First-principles data

Task: estimate the hybrid DFT (HSE06) result for LaAlNpO$_6$ (space group P-31c, No. 163).
Answer: theoretical least direct gap 3.75 eV